Crystal & Space group & Functional & Remark & Result & measured \\
\hline
RhCuO$_2$ & #166 & LDA & - & volumetric mass density 7.37 g/cm^3 & - \\
PbSb2O6-type CaSb2O6 & P-31m & r²SCAN+rVV10 & - & highest hole effective mass in any crystal direction 8.48 m₀; energy separation to the next band at the valence band maximum 0.53 eV; closest approach in energy of the next band to the lowest conduction band in the vicinity of the CBM 2.93 eV; minimum splitting between the top two valence bands near the VBM 0.14 eV & - \\
KBi(IO3)4 & Cc & r²SCAN+rVV10 & - & ε(0) 20.3 & - \\
Hg2WO4 & C2/c & r²SCAN & - & ΔH$_f$ -1.40 eV atom⁻¹ & Hg2WO4 (phase not stated): formation enthalpy = -1.42 eV/atom (298 K) \\
CdNaF$_3$ & #161 & HSE06, on the structure from r²SCAN, of the electrons alone, at long wavelengths & - & refractive index from the HSE06 hybrid functional 1.449; HSE06 birefringence 0.003 & - \\
NaCuO2 & Cmcm & r²SCAN & - & calculated Kane parameter E$_p$ for the transition across the lowest direct bandgap 0.00 eV & - \\
Pb$_2$BaI$_6$ & #189 & r²SCAN+rVV10 & without LO-TO splitting & highest Γ-point phonon frequency 121 cm-1 & - \\
InNbO4 & P2/c & HSE06 & - & calculated direct band gap 4.94 eV & - \\